OH-terminated α-cristobalite SiO$_{2}$(101) with 4.9 OH nm⁻² as single silanols, reaction O-Si(SiCl3)Cl2* + H2O2 → O-Si(SiCl3)Cl(OOH)* + HCl (co-reactant's ligand exchange; following O-H* + Si2Cl6 → O-Si(SiCl3)Cl2* + HCl; the grafted Si is bonded to one O of the surface; SiCl3 = trichlorosilyl), A$_{cell}$ = 1.63 nm²; HSE06-D3(BJ)//r2SCAN+rVV10 (remark: r2SCAN+rVV10 missed its lab check on barriers); ΔE‡ relative to the adsorbed reactants: 0.91 eV; E(TS) − E(separated reactants): 0.31 eV; reverse energy barrier from the product state before desorption: 0.67 eV; overall activation energy (maximum energy increase from any state to any later state, including desorption): 0.91 eV